DFT results

Compound, System, Theory, Remark, Intensity-weighted average harmonic wavenumber [1/cm]
α-cristobalite SiO2(101) with 4.9 single silanols per nm², "band of the O-H stretch of weakly hydrogen-bonded OH bonded to Si (the lower in wavenumber of 2 such; 2 modes per cell) at the reacting site before the step O-H* + SiMe3Cl → O-SiMe2Cl* + CH4, 1.6 nm² cell", PBEsol, such values missed their lab check in r2SCAN+rVV10, 3491